Sc₄Pd₃Zn (space group P4/mmm)
functional: BEEF-vdW
formation energy: -0.7 eV atom⁻¹

In₃AlP₃As (space group P3m1), -1.5% biaxial strain in the (0001) plane
functional: DFT-PBEsol
calculated E_g (direct): 0.534 eV

Fe₁₃Ir₃ (space group P4/mmm)
functional: DFT-r2SCAN
formation energy: -0.1 eV atom⁻¹

Pd₃S (space group Cmcm), +3% uniaxial strain along [100]
functional: DFT-r2SCAN
longest S–neighbour distance in the first coordination sphere: 2.459 angstrom
average lateral strain: -1.505 %

InGa₂Sc₃N₆ (space group Amm2), -1% biaxial strain in the (001) plane
functional: DFT-HSE06
calculated E_g (direct): 1.481 eV

Ir₂Pd₂SbAs (space group P4mm)
functional: DFT-r2SCAN
formation energy: -0.3 eV atom⁻¹

Sr₂ZrNbO₆ (space group Fm-3m)
functional: DFT-r2SCAN
electronic DOS in a window of about ±0.2 eV centered on the Fermi energy: 0.214 states/eV per atom

Mg₂Ge (space group P-62m)
functional: optB88-vdW
remark: doubtful: it includes the strain energy of another functional's geometry
energy per atom referenced to the Fm-3m structure: 76.63 meV per atom

CdHg₃Zn₃Te₇ (space group R3m), +2.4% biaxial strain in the (0001) plane
functional: DFT-PBEsol
cell volume per atom: 33 Å³/atom

C₈H₆Se₂ (space group P2₁/c), at 1.5 GPa
functional: rVV10
cell volume per atom: 11 Å³/atom

C₃H₅NTe₂ (space group P-1)
functional: r2SCAN+rVV10
m_e*: 1.12 m_0

NbVN₂ (space group Pmm2), +0.5% uniaxial strain along [010]
functional: DFT-PBEsol
calculated E_gap: 0.0 eV

Cs₂InBiI₆ (space group R-3)
functional: DFT-PBEsol
formation energy: -1.1 eV atom⁻¹

C₈H₁₂S₄ (space group P-1)
functional: mBEEF
remark: doubtful
m_h* (harmonic average over directions): 2.586 m_0

In₄AlN₄As (space group R3m), -1.2% uniaxial strain along [0001]
functional: DFT-r2SCAN
cell volume per atom: 16 Å³/atom

TiNbCu₄Al₂ (space group P4/mmm), +2% biaxial strain in the (001) plane
functional: DFT-r2SCAN
cell volume per atom: 14 Å³/atom

BaY2FeO6 (space group R-3)
functional: DFT-r2SCAN
remark: doubtful
largest single-site spin moment (m_max): 3.529 μ_B

SrPbH₂O₂ClBr (space group P3m1), +1.6% uniaxial strain along [11-20], other dimensions held
functional: GLLB-SC
calculated E_g (direct): 6.101 eV

LaCoAuGa2 (space group P4/nmm)
functional: WC
remark: doubtful: it includes the strain energy of another functional's geometry
formation energy: -0.5 eV atom⁻¹

K₃GaF₆ (space group I4/m)
functional: DFT-HSE06
ρ_calc: 3.027 g cm⁻³
mean nearest-neighbor separation: 2.133 angstrom
lattice parameter a: 6.100 angstrom
cell length c: 8.876 angstrom
mean Ga-site bond distance (CN = 6): 1.903 angstrom

GeMnSe₄ (space group C2/m)
functional: DFT-PBEsol
electronic DOS in a window of about ±0.2 eV centered on the Fermi energy: 0.331 states/eV per atom
electron spin polarization in an energy window around E_F: 5.47 %
largest single-site spin moment (m_max): 3.165 μ_B

SbGaS₂Se (space group Cm)
functional: DFT-HSE06
cell volume per atom: 30 Å³/atom

HfZrSn₂S₈ (space group P2/m)
functional: rev-vdW-DF2
calculated E_gap: 0.0 eV

C₆H₂₈N₆S₆Si₂ (space group P-1)
functional: DFT (LDA)
remark: doubtful: the cell isn't fully relaxed
calculated E_g (direct): 3.326 eV